- Imma silicon triboride (010)/P-3m1 titanium disulfide (0001) stack: r2SCAN+rVV10 interface dipole -1.13 eV
- C2/m CuAl(11-2)/Pnma LaAsTe(101) stack: r2SCAN+rVV10 interface dipole 0.59 eV
- R-3m Ge4As2Te7(0001) on R-3c AlF3(01-12): r2SCAN+rVV10 interface dipole -0.25 eV
- F-43m beryllium sulfide (111)A/F-43m boron arsenide (111)B stack, lattice match 4: r2SCAN+rVV10 interface dipole 0.12 eV
- I4/mmm diplatinum silicide (101)/Fd-3m germanium(111) stack: r2SCAN+rVV10 interface dipole 0.12 eV
- Pca2_1 zirconia(100)/Fd-3m gadolinium titanate (100) stack: r2SCAN+rVV10 interface dipole 2.19 eV
- Pm-3m FeNi3(100)/P3_121 germanium dioxide (10-11) stack: r2SCAN+rVV10 interface dipole -0.32 eV
- Pm-3m nickel monoaluminide (110)/P3_121 germanium dioxide (10-11) stack: r2SCAN+rVV10 interface dipole 0.20 eV